First-principles data

Sb_Ru defect 1.3 Å beneath the Al-terminated (100) surface of RuAl by rev-vdW-DF2 (remark: this method missed its lab check on pure metals; metastable, as the impurity lies over 1 eV lower away from the site) => substitution energy of Sb for Ru (Sb referenced to gas-phase SbH3 minus 3/2 H2, Ru to solid Ru) 1.27 eV, segregation energy E_seg with respect to the same type of site at a depth of 4.3 Å (negative if this site is favoured) 1.13 eV
methylated amorphous SiO2 with 2.8 Si-CH3/nm² and 1.4 OH/nm² (model of SiOCH), reaction Mo(PhEt)2 → Mo(PhEt)* + PhEt (Mo(PhEt)2 = bis(ethylbenzene)molybdenum), 1.45 nm² cell by HSE06-D3(BJ)//r2SCAN+rVV10 (remark: not checked against measurements; one patch of a glass that a learned potential made; the slab may have a lower form) => reaction energy from the separated reactants to the adsorbed products 1.33 eV, reaction energy from the separated reactants to the separated products 2.13 eV, energy required to desorb the gaseous product 0.80 eV
amorphous Ga2O3, Ga atom (bonded to 4 O at 1.86 to 1.90 Å), defect-free, quenched sample 1 by r2SCAN with semicore states (remark: such values missed their lab check; a learned potential made the glass) => quadrupole interaction constant C_Q of the ⁷¹Ga nucleus 16.2 MHz
P-for-Ni substitution at the coincidence-type interphase boundary between (110)-oriented NiAl and (0001)-oriented Ru, one solute atom per 0.93 nm², matched at 8:15 surface cells, rotated by 30°, Ru strained by -0.2% and -2.2% by r²SCAN (remark: this method missed its lab check; an idealized interface, with no sites tried inside the Ru; the conductor would break within itself first) => Rice-Wang strengthening energy per solute atom (positive = strengthening, negative = embrittling), solute remaining on the NiAl surface 0.18 eV, W_sep(segregated) − W_sep(clean) per unit area, solute on the NiAl fracture surface 0.03 J m⁻²